CsCl-type LuAg: calculated and measured properties

Band gap. Calculations give 0.00 eV with PBE+D3(BJ), 0.00 eV with LDA, 0.00 eV with vdW-DF-cx, 0.00 eV with PBE, 0.00 eV with r2SCAN, 0.00 eV with PBEsol, 0.00 eV with WC and 0.00 eV with SCAN. Measurements give 0 eV (B2 (CsCl type), a metal, no gap).

Lattice constant a. Calculations give 3.504 Å with PBEsol and 3.562 Å with PBE. Measurements give 3.54 Å (CsCl type, 298 K).